Cl substituting for one Mo atom in the first layer of the Mo(100) surface, optimized geometry has Cl off its nominal site / BEEF-vdW on rescaled rev-vdW-DF2 geometries (remark: the same calculation in rev-vdW-DF2 missed its lab check on pure metals; run without spin, though it may be magnetic; metastable, as the impurity lies lower away from the site) / ΔE for host + HCl(g) → host with Cl replacing one Mo + ½ H₂(g) + Mo(s) -0.95 eV / seg. energy (ref. like site at depth 4.6 Å, negative favors this site) -5.33 eV
substitutional F at a lattice site 2.2 Å below the stepped Rh(211) surface / r2SCAN+rVV10 on rescaled rev-vdW-DF2 geometries (remark: the same calculation in rev-vdW-DF2 missed its lab check on pure metals; the slab may have a lower magnetic state) / ΔE for host + HF(g) → host with F replacing one Rh + ½ H₂(g) + Rh(s) 3.18 eV / seg. energy (ref. like site at depth 4.5 Å, negative favors this site) -0.36 eV
Mg substituting for one Al atom at a depth of 4.2 Å in Al/Ni-terminated NiAl(110) / rev-vdW-DF2 (remark: this method missed its lab check on pure metals) / Mg_Al defect formation energy with chemical potentials from solid Mg and solid Al 0.86 eV
Ge in place of one Ta atom 3.3 Å below the Si-terminated TaSi2(10-12) surface / r2SCAN+rVV10 on rescaled rev-vdW-DF2 geometries (remark: the same calculation in rev-vdW-DF2 missed its lab check on pure metals; metastable, as a structure with a displaced host atom lies lower) / Ge_Ta defect formation energy with chemical potentials from solid Ge and solid Ta 4.39 eV / seg. energy (ref. like site at depth 4.2 Å, negative favors this site) -0.41 eV
C substituting for one Ni atom at a depth of 1.6 Å in Ni/Si-terminated NiSi(010), C relaxes to an off-site position, axes chosen so that b < a < c / rev-vdW-DF2 (remark: this method missed its lab check on pure metals) / E_sub (C vs. CH₄(g) − 2 H₂(g), Ni vs. FM solid Ni) 3.27 eV / seg. energy (ref. like site at depth 5.0 Å, negative favors this site) -1.14 eV
Al in place of one Si atom in the top plane of the Si-terminated MnP-type RhSi(011) surface, axes chosen so that b < a < c / RPBE on rescaled rev-vdW-DF2 geometries (remark: the same calculation in rev-vdW-DF2 missed its lab check on pure metals) / Al_Si defect formation energy with chemical potentials from solid Al and solid Si 0.11 eV / seg. energy (ref. like site at depth 4.2 Å, negative favors this site) -0.13 eV
Mg in place of one Si atom 1.9 Å below the Si-terminated PtSi(011) surface, axes b < a < c / rev-vdW-DF2 (remark: this method missed its lab check on pure metals) / Mg_Si defect formation energy with chemical potentials from solid Mg and solid Si 0.06 eV / seg. energy (ref. like site at depth 5.1 Å, negative favors this site) 0.52 eV
I in place of one Ru atom 0.7 Å below the Ru(10-10) surface, I relaxes off the site / BEEF-vdW on rescaled rev-vdW-DF2 geometries (remark: the same calculation in rev-vdW-DF2 missed its lab check on pure metals) / ΔE for host + HI(g) → host with I replacing one Ru + ½ H₂(g) + Ru(s) -1.27 eV / seg. energy (ref. like site at depth 4.6 Å, negative favors this site) -5.00 eV
Bi at an W site in a-W₂N, avg. over sites / RPBE on r2SCAN geometries (remark: not checked against measurements; a learned potential made the glass) / substitution energy with bulk Bi and bulk W as reference states 2.60 eV
Ta substituting for one Ir atom in the first layer of the Ir(100) surface / rev-vdW-DF2 (remark: this method missed its lab check on pure metals; the real surface reconstructs, unlike this one) / Ta_Ir defect formation energy with chemical potentials from solid Ta and solid Ir -1.62 eV / seg. energy (ref. like site at depth 3.8 Å, negative favors this site) 0.30 eV
I substituting for one Pd atom in the first layer of the Pd(100) surface, optimized geometry has I off its nominal site / rev-vdW-DF2 (remark: this method missed its lab check on pure metals) / ΔE for host + HI(g) → host with I replacing one Pd + ½ H₂(g) + Pd(s) -1.91 eV / seg. energy (ref. like site at depth 3.9 Å, negative favors this site) -2.01 eV
substitutional N at a top-layer Si site of the Si-terminated NbSi₂(10-12) surface, optimized geometry has N off its nominal site / BEEF-vdW on rescaled rev-vdW-DF2 geometries (remark: the same calculation in rev-vdW-DF2 missed its lab check on pure metals) / E_subst for N replacing Si, with μ(N) = E(NH₃, gas) − (3/2)E(H₂, gas) and μ(Si) = E(solid Si) per atom 1.06 eV / seg. energy (ref. like site at depth 4.1 Å, negative favors this site) -2.22 eV
Ti in place of one Si atom in the top plane of the Si-terminated hexagonal MoSi2(10-11) surface / BEEF-vdW on rescaled rev-vdW-DF2 geometries (remark: the same calculation in rev-vdW-DF2 missed its lab check on pure metals) / Ti_Si defect formation energy with chemical potentials from solid Ti and solid Si -0.03 eV / seg. energy (ref. like site at depth 4.5 Å, negative favors this site) -0.60 eV
Ni in place of one Cu atom 2.5 Å below the Cu(110) surface / r2SCAN+rVV10 on rescaled rev-vdW-DF2 geometries (remark: the same calculation in rev-vdW-DF2 missed its lab check on pure metals) / Ni-for-Cu replacement energy (reference states: ferromagnetic solid for Ni, elemental solid for Cu) 0.09 eV / seg. energy (ref. like site at depth 3.7 Å, negative favors this site) 0.08 eV
Rh in place of one Si atom 1.5 Å below the Si-terminated CoSi2(111) surface / rev-vdW-DF2 (remark: this method missed its lab check on pure metals; the thin clean slab is slightly more stable with its upper planes slid) / Rh_Si defect formation energy with chemical potentials from solid Rh and solid Si 0.57 eV / seg. energy (ref. like site at depth 6.1 Å, negative favors this site) 0.30 eV
Zn substituting for one Al atom at a depth of 2.2 Å in Al/Rh-terminated RhAl(110) / BEEF-vdW on rescaled rev-vdW-DF2 geometries (remark: the same calculation in rev-vdW-DF2 missed its lab check on pure metals) / Zn_Al defect formation energy with chemical potentials from solid Zn and solid Al 1.21 eV / seg. energy (ref. like site at depth 4.3 Å, negative favors this site) 0.15 eV
single Cu-for-W substitution 5.1 Å under the terminating Si plane of tetragonal WSi₂(112) / r2SCAN+rVV10 on rescaled rev-vdW-DF2 geometries (remark: the same calculation in rev-vdW-DF2 missed its lab check on pure metals) / Cu_W defect formation energy with chemical potentials from solid Cu and solid W 2.62 eV
Al in place of one Ir atom 0.8 Å below the Si-terminated IrSi(011) surface, axes b < a < c / BEEF-vdW on rescaled rev-vdW-DF2 geometries (remark: the same calculation in rev-vdW-DF2 missed its lab check on pure metals) / Al_Ir defect formation energy with chemical potentials from solid Al and solid Ir 0.26 eV
substitutional Ni at the Ti site 4.2 Å below the Al-terminated γ-TiAl(110) surface, 4-atom cell indexing / BEEF-vdW on rescaled rev-vdW-DF2 geometries (remark: the same calculation in rev-vdW-DF2 missed its lab check on pure metals) / Ni-for-Ti replacement energy (reference states: ferromagnetic solid for Ni, elemental solid for Ti) 0.21 eV
substitutional B at the Sc site 4.9 Å below the Al/Sc-terminated Al₃Sc(111) surface, optimized geometry has B off its nominal site / rev-vdW-DF2 (remark: this method missed its lab check on pure metals) / E_subst for B replacing Sc, with μ(B) = E(BH₃, gas) − (3/2)E(H₂, gas) and μ(Sc) = E(solid Sc) per atom 2.72 eV
Si-terminated C54 TiSi₂(111) slab with In substituted at one Si site 3.1 Å below the surface, lattice parameters a < b < c / rev-vdW-DF2 (remark: this method missed its lab check on pure metals; the clean surface is partly reconstructed) / E_subst for In replacing Si, with μ(In) = E(InH₃, gas) − (3/2)E(H₂, gas) and μ(Si) = E(solid Si) per atom -0.59 eV / seg. energy (ref. like site at depth 4.4 Å, negative favors this site) -0.13 eV
N in place of one Al atom in the top plane of the Al/Ir-terminated IrAl(110) surface, N relaxes off the site / BEEF-vdW on rescaled rev-vdW-DF2 geometries (remark: the same calculation in rev-vdW-DF2 missed its lab check on pure metals; metastable, as the impurity lies lower away from the site) / E_subst for N replacing Al, with μ(N) = E(NH₃, gas) − (3/2)E(H₂, gas) and μ(Al) = E(solid Al) per atom 4.47 eV / seg. energy (ref. like site at depth 4.4 Å, negative favors this site) -1.66 eV
In_Ni substitutional defect 3.8 Å beneath the Ni-terminated (100) surface of δ-Ni₂Si, In relaxes to an off-site position, axes chosen so that b < a < c / BEEF-vdW on rescaled rev-vdW-DF2 geometries (remark: the same calculation in rev-vdW-DF2 missed its lab check on pure metals; the clean slab may be magnetic; a host atom moved far off its site) / energy to replace one nickel atom with indium, referred to gaseous InH₃ less 3/2 H₂ and to ferromagnetic solid nickel 0.67 eV
single Cu_Al defect 4.7 Å beneath the Al-terminated (001) surface of θ-CuAl₂ / RPBE on rescaled rev-vdW-DF2 geometries (remark: the same calculation in rev-vdW-DF2 missed its lab check on pure metals) / Cu_Al defect formation energy with chemical potentials from solid Cu and solid Al 0.25 eV